First-principles data

Calculations on MgGeN2 [I-42d] (-3.6% biaxial strain in the (110) plane) with PBEsol on HSE06 bands + spin-orbit coupling (remark: doubtful) yield a hole mobility at 300 K (mean over directions) of 45.32 cm²/(V s) and a hole mobility at 300 K (in the strained plane, on average) of 45.34 cm²/(V s).
Calculations on GeSb [Fm-3m] (fixed AuSb cell) with PBEsol yield a resistivity at 300 K of 7.2 μΩ cm.
Calculations on Hf2Ti2Se5S3 [P1] with rVV10 yield a shear modulus (Hill average) of 23.00 GPa, a Young's modulus (Hill average) of 57.15 GPa, a highest zone-centre vibration of the computed cell of 309.9 cm⁻¹, an energy of mixing from HfTiS4 and HfTiSe4 in the C2/c structure of 3.273 meV/atom and a Poisson's ratio (Hill average) of 0.242.
With r2SCAN+D3(BJ), we obtain for monoclinic NO2 [P2_1/c] (pressure: 6 GPa) a calculated band gap of 2.68 eV.